Simulation summary

hybrid DFT (HSE06) run on InAl3P4 [P-43m], Sr substitutional on In, an ordered alloy finished: shortest Sr–P bond length, q = +3 = 2.92 angstrom, Sr off-site displacement, q = +3 = 0.85 angstrom, shortest Sr–P bond length, q = +2 = 2.88 angstrom, Sr off-site displacement, q = +2 = 0.76 angstrom, shortest Sr–P bond length, q = 0 = 2.80 angstrom, Sr off-site displacement, q = 0 = 0.36 angstrom